Calculated properties

GW (G0W0@PBE) gives RuFe3Si4 (R3) (-0.5% biaxial strain parallel to (0001)) (remark: doubtful: the gap is so narrow that the bands may be crossed or inverted) a calculated Eg^dir of 0.139 eV.
SevenNet-0 (machine-learned potential) predicts that MgAlCH (P4/mmm) (-1.5% uniaxial strain along [110]) (remark: doubtful: it relaxed to a cell whose proportions differ from the given one's by over 8%) has a strain energy of 2.088 meV/atom and a longitudinal stress in uniaxial tension (+) or compression (−) of -4.748 GPa.
PET-OMAD-S (machine-learned potential) gives GaAl2Sb2As (P3m1) (biaxially strained by +3% in the (10-10) plane, cell otherwise fixed) (remark: without LO-TO splitting) a maximum zone-center phonon frequency (no LO-TO splitting) of 318 cm^-1.
MACE-MPA-0 (machine-learned potential) gives Mo2Ru3Ag3 (Amm2) (applied [001]–[010] shear of +5.4%) a strain energy of 5.375 meV/atom and a shearing stress of 2.126 GPa.
DFT-PBEsol gives wurtzite Si0.5Ge0.5 (P63mc) (-2.4% biaxial strain parallel to (0001)) an a of 3.807 Å, a c of 6.491 Å, a ρ of 4.106 g/cm3, a mean distance to the closest neighbouring atom of 2.355 Å, a shortest Ge nearest-neighbour distance of 2.355 Å and a largest Ge–ligand distance in the first coordination shell of 2.399 Å.
WC gives AlF3 (Pm-3m) (biaxially strained by +2% in the (001) plane, cell otherwise fixed) (remark: doubtful) a hole effective mass (harmonic mean over directions) of 2.381 m_e.
PET-OMat-S (machine-learned potential) gives Ti2Zr3Al (R32) (remark: without LO-TO splitting) a maximum zone-center phonon frequency (no LO-TO splitting) of 288 cm^-1.
GFN1-xTB (tight binding) predicts that SiC4 (R3m) (-2% biaxial strain parallel to (0001)) has a calculated energy gap of 0.32 eV.